First-principles data

Within r²SCAN, FePd2 (space group Immm) is found to have a site moments (Fe) of 3.43 μB and a site moments (Pd) of 0.29 μB.

Within r²SCAN, Ba3CaRhO6 (space group R-3c) is found to have a site moments (Rh) of 0.54 μB.